Calculated properties

Ca4Mg4Co3H19 (R3m) / DFT (r2SCAN) / net magnetization 0.0 μ_B/atom
SrRh2Ga2 (I4/mmm) / DFT (r2SCAN) / volume 19 Å^3/atom
FeBeB (Cmcm) / DFT (r2SCAN) / calculated density 5.24 g cm⁻³ / cohesive energy (E_coh) 5.10 eV/atom / total DOS at the Fermi energy 0.259 per eV per atom
MgIrSn3 (P3_121) / DFT (PBE) / volume 23 Å^3/atom
RhIr3S6 (R3) / hybrid DFT (HSE06) / bulk modulus calculated with the HSE06 hybrid functional 179 GPa / HSE06 shear modulus G 99 GPa / elastic modulus E at the HSE06 level 251 GPa
VSeBr (Pmmn) / DFT (r2SCAN) / calculated density 4.62 g cm⁻³ / energy relative to the most stable decomposition products 59 meV/atom / cohesive energy (E_coh) 3.87 eV/atom / total DOS at the Fermi energy 0.35 per eV per atom
Li2ZnGeO4 (Pmn2_1) / DFT (r2SCAN) / net magnetization 0.0 μ_B/atom
Cr2SbAsO6 (P-3) / DFT (r2SCAN) / maximum local moment m_max 2.34 μ_B / spontaneous magnetization 0.00 T / lowest energy among non-FM spin configurations, referenced to FM -95 meV per magnetic atom
Sr2PI2 (C2/m) / r2SCAN+rVV10 / volume 36 Å^3/atom
SrTb2Mg2 (I4/mmm) / DFT (PBE) (remark: 4f levels left out) / calculated E_gap 0.0 eV
Lu2SeF4 (R-3m) / DFT (r2SCAN) / E_f -3.8 eV/atom
SmCd3 (Pm-3m) / isotropic Eliashberg theory in r2SCAN / r2SCAN-based critical temperature within the isotropic Migdal–Eliashberg formalism 3.9 K